Compound & Space group & Method & Energy of formation [eV/atom] \\
\hline
La3AcCu2O8 & P4mm, No. 99 & r2SCAN+U & -2.9 \\
ScZr2Ru & Imm2, No. 44 & r²SCAN & -0.3 \\
La2NiAgZn & P2_1/m, No. 11 & r²SCAN & -0.3 \\
C14H18BrNO3S & P-1 & r2SCAN+rVV10 & -0.2 \\
Cs2GeS4 & C2/m, No. 12 & r2SCAN+rVV10 & -1.0 \\
La6Se5 & C2/m, No. 12 & r2SCAN+rVV10 & -2.0 \\
C14H12O8S4 & P-1, No. 2 & r2SCAN+rVV10 & -0.3 \\
Zn4MnSe4S & Imm2, No. 44 & r²SCAN & -0.9 \\
Sr3Ag4Sn4 & Immm, No. 71 & r²SCAN & -0.4 \\
Li4Rh2TlIn & P-4m2, No. 115 & r²SCAN & -0.3 \\
CsSmS2 & P6_3/mmc, No. 194 & r2SCAN+rVV10 & -2.2 \\
AcZn2AlSi & Imm2, No. 44 & r²SCAN & -0.4 \\
Pb5CuBr12 & C2/m, No. 12 & r2SCAN+U+rVV10 & -0.9 \\
SrRh2Zn & R-3m, No. 166 & r²SCAN & -0.3 \\
TiFeNi2 & P4/mmm & r²SCAN & -0.3 \\
SrSc2S4 & Cmcm, No. 63 & r²SCAN & -2.3 \\
rhombohedral Lu6UO12 & - & r²SCAN & -3.8 \\
Y2Co2Ge2C & C2/m, No. 12 & r²SCAN & -0.6 \\
NaUICl4 & C2/m, No. 12 & r2SCAN+U & -1.9 \\
Cs2TlBiBr6 & P2_1/c, No. 14 & r2SCAN+rVV10 & -1.4 \\
Heusler LiNi2Sn & - & r²SCAN & -0.2 \\
Hf2Co5B4 & Fmmm & r²SCAN & -0.5 \\
Ba2NiRhIn4 & Amm2 & r²SCAN & -0.5 \\
ErRh2Si2 & I4/mmm, No. 139 & r²SCAN & -1.2 \\